{"compound": "orthorhombic ordered Sn₀.₅Si₂Ge₁.₅C", "space_group": "Imm2", "system": "(100) slab, slab thickness = 5.2 Å", "method": "DFT-r2SCAN", "density of states within about 0.2 eV of the Fermi energy [states/eV per atom]": 0.332}